Simulation summary

Compound; Symmetry; Theory; Remark; Result
Sn2NiSc3; #62; DFT (r2SCAN); the magnetic order is undecided; magnetic moment 0.11 μB/atom
Zn5Mn3; #65; DFT (r2SCAN); -; "shear modulus 43 GPa; Young's modulus 111 GPa"
Zr4RbS8; #166; DFT (r2SCAN); -; bulk modulus 24 GPa
NaAuSe2O6; #2; hybrid DFT (HSE06); -; volume 19.2 Å³/atom
(100) kesterite SnZnAg2Te4 surface; -; the study of adsorption in HSE06+D4 (starting from r²SCAN+rVV10's structures); -; adsorption energy of CO by HSE06+D4 -0.45 eV
Be2Ge2AsP3; #5; hybrid DFT (HSE06); -; "computed least direct gap 1.80 eV; computed band gap with spin-orbit coupling 1.43 eV"
Ba7Sr8CaO32; #1; r²SCAN0; -; volume 15.3 Å³/atom
Y2SiO7C; #2; DFT (r2SCAN); -; formation energy -3.11 eV/atom